compound; system; theory; remark; ΔE‡ from the separately adsorbed reactants [eV]
elementary step BH3* + F* → BH2* + HF* on Ir(211); -; RPBE//rev-vdW-DF2; an earlier saddle may be higher; 0.58
reaction Ru(Me-amd)* + O* → Ru(CH3NC(CH3)NCH2)* + OH* on Ru(0001); Me-amd: N,N'-dimethylacetamidinate; RPBE//rev-vdW-DF2; the barrier may be too low, as DFT didn't follow the whole path; 1.08